DFT (PBEsol) run on Co3Ni (P4/mmm) finished: electronic density of states near the Fermi level (within about 0.2 eV) = 1.090 states/eV per atom, avg. Fermi velocity vF = 3.009 10⁵ m/s, spin polarization around the Fermi energy = -72.28 %, maximum local spin moment = 1.650 Bohr magnetons, magneto-crystalline anisotropy energy per atom (positive values indicate an easy axis) = -0.024 meV atom⁻¹, MAE per unit volume (positive for easy-axis anisotropy) = -0.369 MJ/m³
PET-MAD-S 1.6 (machine-learned potential) run on BaPdSn2 (Pnma) finished: V/N = 27.0 Å3/atom
MS-PBEl run on ordered Sr0.25Ba0.75Au (P3m1), lattice parameters set to SrCa3Au4 values finished: electronic density of states near the Fermi level (within about 0.2 eV) = 0.659 states/eV per atom
r2SCAN meta-GGA run on Cr2As (Fm-3m) (remark: not the ground state; doubtful) finished: formation energy from the elements = 0.09 eV/atom